Simulation summary

[r²SCAN+rVV10] (Si, Ce)-codoped t-ZrO2 (P42/nmc) with dopants on 3.12% and 3.12% of cation sites, respectively, zero external stress, random alloy modelled by one Zr30SiCeO64 SQS (remark: not checked against measurements): Hill bulk modulus = 189 GPa, Hill shear modulus = 65 GPa
[GGA-PBEsol] Hf0.5Zr0.5O2 (polar orthorhombic Pca2₁) doped with Ag on 6.25% of the cation sublattice and charge-balanced by vacancies on 4.69% of O sites, zero external stress, random alloy modelled by one Hf15Zr15Ag2O61 SQS (remark: not checked against measurements): Hill bulk modulus = 189 GPa, Hill shear modulus = 80 GPa